single Mg adatom on the Os(0001) surface; r2SCAN+rVV10; distance to the closest Os atom at the energetically most favorable site: 2.69 Å; vertical distance above the outermost atom of the clean surface, at the minimum-energy site: 2.14 Å; Bader charge at the lowest-energy site: 1.34 e; abs(m_s) of the adatom from Hirshfeld partitioning, lowest-energy adsorption site: 0.00 μB; hcp versus fcc hollow energy difference, hcp minus fcc: -0.049 eV